DFT results

mBEEF run on Sn3HfO8 (Immm, #71), neutral O vacancy (site 1 of 3), vs. pure elements, 24 atoms/cell finished: defect formation energy = 4.71 eV
PET-OMAD-S (machine-learned potential) run on AlPdMg5 (P4/mmm, #123), neutral Al vacancy, vs. pure elements, 56 atoms/cell finished: defect formation energy = 0.92 eV
SevenNet-l3i5+D3(BJ) (machine-learned potential) run on Gd2Si2O7 (C2/m, #12), neutral O vacancy (site 1 of 3), vs. pure elements, 33 atoms/cell finished: defect formation energy = 5.96 eV
PET-OMat-S (machine-learned potential) run on TaSi2C3 (Cm, #8), neutral Si vacancy (site 4 of 4), vs. pure elements, 36 atoms/cell (remark: doubtful: the cell isn't fully relaxed) finished: defect formation energy = 2.70 eV
r2SCAN+D3(BJ) run on Nb2TaTiC3 (R3m, #160), neutral C vacancy (site 3 of 3), vs. pure elements, 28 atoms/cell finished: defect formation energy = 0.81 eV
PET-OMat-S (machine-learned potential) run on In3Ga4P4As3 (R3m), neutral In vacancy (next to 3 As and 1 P), 42-atom cell, from the pure elements finished: defect formation energy = 2.32 eV
rVV10 run on ScMgNO (P4/mmm, #123), neutral O vacancy, vs. pure elements, 32 atoms/cell (remark: doubtful: it includes the strain energy of another functional's geometry) finished: defect formation energy = 6.88 eV
LDA run on Y3AsS2 (Immm), neutral S vacancy, 30-atom cell, from the pure elements (remark: doubtful: it includes the strain energy of another functional's geometry) finished: defect formation energy = 5.13 eV
LDA run on LaZrTe3 (C2/m), neutral Zr vacancy, 30-atom cell, from the pure elements (remark: doubtful: it includes the strain energy of another functional's geometry) finished: defect formation energy = 2.21 eV
MACE-MPA-0 (machine-learned potential) run on ZnAu2Sc2Mg3 (P-4m2, #115), neutral Zn on the Au site (14-fold site), vs. pure elements, 32 atoms/cell finished: defect formation energy = 1.08 eV
r2SCAN+SOC run on ZrHfCN (P3m1, #156), neutral C vacancy (site 2 of 3), vs. pure elements, 36 atoms/cell (remark: doubtful: it includes the strain energy of another functional's geometry) finished: defect formation energy = 2.14 eV
vdW-DF3-opt1 run on SnAu2BaSb (I-4m2, #119), neutral Sb vacancy, vs. pure elements, 25 atoms/cell (remark: doubtful: it includes the strain energy of another functional's geometry) finished: defect formation energy = 1.15 eV
PBEsol run on Ga3PSb2 (R3, #146), neutral interstitial O atom, vs. pure elements, 24 atoms/cell finished: defect formation energy = -2.02 eV
r2SCAN run on CaCoCuGe2 (I-4m2), neutral Ge-on-Co antisite, 25-atom cell, from the pure elements (remark: doubtful: it includes the strain energy of another functional's geometry) finished: defect formation energy = 0.64 eV
mBEEF run on Al8Pd4Sr (C2/m, #12), neutral Al vacancy (10-fold site), vs. pure elements, 26 atoms/cell (remark: doubtful: it includes the strain energy of another functional's geometry) finished: defect formation energy = 1.93 eV
PBEsol run on NbTaO5 (C2, #5), neutral O vacancy (site 1 of 6), vs. pure elements, 28 atoms/cell finished: defect formation energy = 6.50 eV